MnFeAl2 (space group Pmmm) by r²SCAN → V/N 13 A^3/atom
Sr3Ge2As4 (space group C2/c) by r²SCAN → G 30 GPa, E 72 GPa
KLuW2O8 (space group C2/c), neutral O vacancy by r²SCAN → net magnetic moment of the vacancy supercell relative to the pristine supercell 0.00 Bohr magnetons
Pb3CuGe5O14 (space group C2/c) by r²SCAN (remark: the magnetic order is undecided) → magnetic moment 0.0 μ_B/atom